VRh2Ir (P4/mmm, no. 123) was studied in DFT (r2SCAN), where its shear modulus G equals 191 GPa and its Young's modulus equals 473 GPa.
MnThO3 (Pnma, no. 62) was studied in r2SCAN+U, where its incompressibility equals 146 GPa.
Ta2WO7 (C2/m, no. 12) was studied in r2SCAN+rVV10, where its atomic volume equals 13.5 Å^3/atom.
Within DFT (r2SCAN), Ba2ScCrN4 (P-1, no. 2) is found to have an atomic volume of 17.1 Å^3/atom.